Computed values

thermal ALD of RuSi on Ru/Si-terminated CsCl-type RuSi(110) from RuCp2, then Si3H8 (doses: 10 Pa for 2 s then 100 Pa for 10 s, with 5 s purges) was studied in a mean-field microkinetic model on optB88-vdW//rev-vdW-DF2 (worse than guessing on published processes) (remark: this model missed its lab check; growth from the precursor alone may be false; the model has no sink for the precursor's carbon, so any that stays limits growth; no growth of RuSi, with solid SiC favoured; that may be false, as this functional puts deposition too far uphill), where its net growth per cycle (GPC) of Ru at 100 °C equals 0.00 atoms/nm², its net growth per cycle (GPC) of Si at 100 °C equals 0.00 atoms/nm², its net growth per cycle (GPC) of Ru at 200 °C equals 0.00 atoms/nm² and its net growth per cycle (GPC) of Si at 200 °C equals 0.00 atoms/nm².